First-principles data

We ran HSE06@PBE on GeSi₃O₈ [P-4] ((001)-plane biaxial strain: +1%) and found that its calculated direct gap Eg,dir is 7.167 eV. When Zn₄SSe₂Te [P3m1] ((0001)-plane biaxial strain: +1.6%) is calculated with HSE06@PBE, the calculated direct gap Eg,dir is 1.240 eV. We ran GW (G₀W₀@PBE) on SnGeS2 [Pmn21] and found that its calculated direct gap Eg,dir is 1.479 eV. We ran HSE06 on PbGeSi₁₄ [P-42m] (uniaxially strained by -0.8% along [001]) and found that its calculated direct gap Eg,dir is 0.603 eV. When SiI₃ [C2/m] (same cell size and shape as SiBr₃) is calculated with HSE06@PBE, the calculated direct gap Eg,dir is 3.255 eV. We ran LDA on WMoSe2Te2 [P3m1] (+0.75% uniaxial strain along [11-20]) and found that its calculated direct gap Eg,dir is 1.115 eV. When NaCl-type NaBr is calculated with HSE06, the calculated direct gap Eg,dir is 5.274 eV. Experimentally, it has a band gap of 7.5 eV (rock-salt, approximate). When PbZrO₃ [I4/m] (same cell size and shape as PbTiO₃) is calculated with mBJ, the calculated direct gap Eg,dir is 2.847 eV.